According to DFT (r2SCAN), CuAgAl2Se2Te2 (P1) has a ΔEf of -0.6 eV per atom. At the DFT-PBEsol level, Mg6PdIn2 (P-62m) shows a ΔEf of -0.3 eV per atom. According to DFT (r2SCAN), Cd3Sc3Sb3SeS2 (Cm) has a ΔEf of -0.8 eV per atom. According to DFT (r2SCAN), Y₃RhZn₂ (P4/mmm, No. 123) has a ΔEf of -0.6 eV per atom. According to vdW-DF3-opt1, LaNbS₄ (C2/c, No. 15) (remark: doubtful: it includes the strain energy of another functional's geometry) has a ΔEf of -1.5 eV per atom. At the rev-vdW-DF2 level, MnFe₂Pt (R3̄m, No. 166) (remark: not the ground state; doubtful: it includes the strain energy of another functional's geometry) shows a ΔEf of 0.2 eV per atom. At the DFT (r2SCAN) level, Ti4CN3 (I4/mmm) (remark: doubtful: two programs disagree under PBEsol) shows a ΔEf of -1.8 eV per atom. According to r2SCAN+rVV10+SOC, C₃BrN (P2₁/m, No. 11) (remark: doubtful: it relaxed to a cell whose proportions differ from the given one's by over 8%) has a ΔEf of 0.7 eV per atom. According to rMS-RPBEl, SrCuBi (P6̄m2, No. 187) (remark: doubtful: it includes the strain energy of another functional's geometry) has a ΔEf of -0.5 eV per atom. At the PET-OMat-S (machine-learned potential) level, LuInSe₂ (R3m, No. 160) shows a ΔEf of -1.3 eV per atom. At the DFT (r2SCAN) level, BaSrCaB₂O₆ (Cm, No. 8) shows a ΔEf of -3.1 eV per atom. At the optB88-vdW level, YAu₂Si₂ (I4/mmm, No. 139) (remark: doubtful: it includes the strain energy of another functional's geometry) shows a ΔEf of -0.5 eV per atom. At the DFT (r2SCAN) level, NaAg2Cl3 (Immm) shows a ΔEf of -1.0 eV per atom. At the hybrid DFT (HSE06) level, Cs₄Ca₂Te₃S (Cm, No. 8) shows a ΔEf of -1.4 eV per atom. At the DFT (r2SCAN) level, Cd₂ZrO₄ (Imma, No. 74) shows a ΔEf of -2.3 eV per atom. According to PET-OMAD-S (machine-learned potential), Ga₄BP₄Sb (R3m, No. 160) has a ΔEf of -0.1 eV per atom. According to DFT-PBEsol, CoIn2 (I4/mcm) has a ΔEf of 0.0 eV per atom. According to hybrid DFT (HSE06), Ga₂BN₂Sb (Cm, No. 8) has a ΔEf of -0.2 eV per atom. At the vdW-DF-cx level, TiNb2C2 (R-3m) shows a ΔEf of -0.8 eV per atom. At the vdW-DF-cx level, InGa₄P₅ (I4̄m2, No. 119) shows a ΔEf of -0.3 eV per atom. At the PET-OMat-S (machine-learned potential) level, Zr₂NbTaN₄ (Pmm2, No. 25) shows a ΔEf of -1.4 eV per atom. At the PET-OMat-S (machine-learned potential) level, wurtzite-derived Zn₃MoN₄ shows a ΔEf of -0.3 eV per atom. According to SevenNet-0 (machine-learned potential), La2ZnTiO6 (R-3) has a ΔEf of -3.0 eV per atom. According to mBEEF, WV₂C₃ (Amm2, No. 38) (remark: doubtful: it includes the strain energy of another functional's geometry) has a ΔEf of -0.1 eV per atom.